Computed values

Task: estimate the r2SCAN+rVV10 result for the reaction Si2H6 → SiH2(SiH3)* + H* (opening one of the surface's Si-Si bonds) on Cl-passivated Si(100)-2×1 with each dimer atom bonded to one Cl (1.18 nm² cell).
Answer: Si-Si distance at the transition state (a bond that the reaction forms) 2.60 Å, H-Si distance at the transition state (a bond that the reaction forms) 2.02 Å, Si-H distance at the transition state (a bond that the reaction breaks) 1.85 Å, Si-Si distance at the transition state (a bond that the reaction breaks) 2.91 Å and lower bound on the transition state's imaginary frequency 894 cm-1